DFT results

Q: What does r²SCAN give for substitutional As next to substitutional P in diamond cubic silicon (Fd3̄m, #227)?
A: The minimum energy found with respect to the nearest pair for charge +2 and defect–defect distance 3.85 Å is -0.46 eV, the minimum energy found with respect to the nearest pair for charge +2 and defect–defect distance 4.52 Å is -0.52 eV and the minimum energy found with respect to the nearest pair for charge +2 and defect–defect distance 5.45 Å is -0.56 eV.

Task: estimate the r²SCAN result for Hf at the Al position next to Zr at the Al position in wurtzite aluminum nitride.
Answer: minimum energy found with respect to the nearest pair for charge +2 and defect–defect distance 4.37 Å -0.19 eV

Q: What does r²SCAN give for B at the Ga position next to Sn at the Ga position in hexagonal gallium nitride?
A: The minimum energy found with respect to the nearest pair for charge +1 and defect–defect distance 4.5 Å is 0.09 eV.

Task: estimate the r²SCAN result for Hf at the Al position next to N at the O position in rhombohedral perovskite lanthanum aluminate.
Answer: minimum energy found with respect to the nearest pair for charge 0 and defect–defect distance 4.14 Å 0.31 eV, minimum energy found with respect to the nearest pair for charge 0 and defect–defect distance 4.34 Å 0.34 eV and minimum energy found with respect to the nearest pair for charge 0 and defect–defect distance 4.35 Å 0.34 eV

Q: What does r²SCAN give for Zr at the In position next to an O monovacancy in bixbyite indium oxide?
A: The minimum energy found with respect to the nearest pair for charge +3 and defect–defect distance 4.78 Å is -0.44 eV and the minimum energy found with respect to the nearest pair for charge +3 and defect–defect distance 4.98 Å is -0.41 eV.

Task: estimate the r²SCAN result for F at the O position next to Sc at the Hf position in baddeleyite-type hafnium oxide.
Answer: minimum energy found with respect to the nearest pair for charge 0 and defect–defect distance 3.57 Å 0.32 eV, minimum energy found with respect to the nearest pair for charge 0 and defect–defect distance 3.73 Å 0.36 eV, minimum energy found with respect to the nearest pair for charge 0 and defect–defect distance 3.92 Å 0.34 eV, minimum energy found with respect to the nearest pair for charge 0 and defect–defect distance 4.28 Å 0.34 eV, minimum energy found with respect to the nearest pair for charge 0 and defect–defect distance 4.52 Å 0.33 eV and minimum energy found with respect to the nearest pair for charge 0 and defect–defect distance 4.77 Å 0.34 eV

Q: What does r²SCAN give for C at the As position next to C at the As position in cubic boron arsenide (F4̄3m, #216)?
A: The minimum energy found with respect to the nearest pair for charge -2 and defect–defect distance 4.78 Å is -0.35 eV.

Q: What does r²SCAN give for As on Ge's site next to Si on Ge's site in diamond-cubic Ge (Fd-3m)?
A: The minimum energy found with respect to the nearest pair for charge +1 and defect–defect distance 4.01 Å is 0.00 eV, the minimum energy found with respect to the nearest pair for charge +1 and defect–defect distance 4.71 Å is -0.01 eV and the minimum energy found with respect to the nearest pair for charge +1 and defect–defect distance 5.68 Å is -0.01 eV.

Task: estimate the r²SCAN result for S on As's site next to Te on As's site in zinc-blende GaAs (F-43m).
Answer: minimum energy found with respect to the nearest pair for charge +2 and defect–defect distance 5.67 Å -0.07 eV

Q: What does r²SCAN give for P on Te's site next to P on Te's site in ZnTe (F-43m)?
A: The minimum energy found with respect to the nearest pair for charge -2 and defect–defect distance 6.11 Å is -0.11 eV.

Task: estimate the r²SCAN result for O at the P position next to Zn at the Ga position in zincblende gallium phosphide.
Answer: minimum energy found with respect to the nearest pair for charge 0 and defect–defect distance 4.52 Å 0.56 eV

Q: What does r²SCAN give for Cl on C's site next to Ti on Si's site in 4H-SiC (P63mc)?
A: The minimum energy found with respect to the nearest pair for charge +3 and defect–defect distance 3.15 Å is 0.97 eV, the minimum energy found with respect to the nearest pair for charge +3 and defect–defect distance 3.61 Å is 1.14 eV and the minimum energy found with respect to the nearest pair for charge +3 and defect–defect distance 4.4 Å is 1.21 eV.